[WC] MgTi2Mo in P4/mmm, (110) surface, 11.4 Å film (remark: doubtful: it includes the strain energy of another functional's geometry): surface energy per unit area = 2.0 J m-2
[r2SCAN+rVV10] MnNiF6 in R-3, (11-20) surface, 12.4 Å film: E_vac − E_CBM = 8.2 eV
[r2SCAN+D3(BJ)] Hf2NbS8Sn in P2/m: volume per atom = 22 Å^3/atom
[GGA-PBEsol] PdAgTl2Cl6 in Fm-3m, Zn substituting for Tl, 1 in 8: substitutional energy = 2.8 eV
[r²SCAN] AgAuMn in I4mm, (1 1 0) facet, 7.1-Å-thick slab: calculated band gap = 0.0 eV
[GAM] Ta4Cr2C3 in P3m1, neutral Cr vacancy (site 1 of 2), 36-atom cell, from the pure elements (remark: doubtful: it includes the strain energy of another functional's geometry): formation energy = 3.8 eV
[r²SCAN] Ba4CuPdZn2 in P-6m2, (11-20) facet, 6.7-Å-thick slab: WF = 2.5 eV
[r2SCAN+SOC] TiW4 in I4/m, (100) surface, 10.6 Å film: near-Fermi-level density of states (DOS, window half-width ≈ 0.2 eV) = 0.707 states/eV per atom
[PET-OMAD-S+D3(BJ) (machine-learned potential)] Ca2Mn3O16Re in Cm: volume per atom = 14 Å^3/atom
[HSE06] FHK2 in R-3m, (10-10) facet, 6.7-Å-thick slab: calculated direct gap Eg,dir = 2.590 eV
[LDA] Zn3Al in P4/mmm, (110) surface, 11.8 Å film: near-Fermi-level density of states (DOS, window half-width ≈ 0.2 eV) = 0.333 states/eV per atom
[AM05] MgSc4RuGa2 in R-3m: near-Fermi-level density of states (DOS, window half-width ≈ 0.4 eV) = 0.482 states/eV per atom
[WC] Ga4Mn5V in P4/mmm, (1 1 0) facet, 8.0-Å-thick slab (remark: doubtful): near-Fermi-level density of states (DOS, window half-width ≈ 0.2 eV) = 0.735 states/eV per atom, degree of spin polarisation around EF = -33.32 %, largest on-site spin moment = 3.217 μB
[HSE06] Hf3Mg3Zr in P6_3/m, neutral magnesium vacancy defect, 28-atom host supercell, chemical potentials taken from the elemental phases (remark: doubtful: it includes the strain energy of another functional's geometry): formation energy = 1.8 eV
[WC] Au3CuHf2, film, in (110) orientation,, thickness of about 7 Å, with substitution of the outermost Au by Hg (remark: doubtful: the run may have ended in a false, metastable or unconverged electronic or spin state): largest on-site spin moment = 0.000 μB
[GGA-PBEsol] O8Si2Sr3V in P-3m1, arsenic substituting for silicon, site fraction 1/6 (remark: doubtful): calculated width of the largest electronic gap close to EF = 1.130 eV
[HSE06] corundum-type In2O3 in R-3c, (0001) surface, 7.3 Å film: surface energy per unit area = 1.2 J m-2
[PET-OMat-S (machine-learned potential)] CSi5 in P2/m, neutral carbon vacancy defect, 24-atom cell, C-rich growth conditions: formation energy = 0.3 eV
[r²SCAN] Al4Mo in I4/m, (1 1 0) facet, 9.3-Å-thick slab: near-Fermi-level density of states (DOS, window half-width ≈ 0.2 eV) = 0.553 states/eV per atom
[SevenNet-l3i5 (machine-learned potential)] AgZnPSO3 in P1: volume per atom = 17 Å^3/atom
[GGA-PBEsol] Co7Ga3 in C2/m, (0 1 0) facet, 8.1-Å-thick slab: WF = 4.9 eV
[r²SCAN] Y2IrGa3 in P63/mmc: a = 5.476 Å, unit cell dimension c = 8.584 Å, crystallographic density Dx = 8.630 g/cm^3, ⟨dNN⟩ = 2.780 Å, shortest interatomic distance = 2.657 Å
[r²SCAN] AgAsCuO4 in I-4, neutral copper-on-silver antisite, supercell of 28 atoms: total spin magnetic moment of the cell = 4 μB, largest on-site spin moment = 0.628 μB
[r2SCAN+SOC] BBr3Cl2Sc4 in P-1, selenium substituting for bromine (site 1 of 2), site fraction 1/9: near-Fermi-level density of states (DOS, window half-width ≈ 0.4 eV) = 0.370 states/eV per atom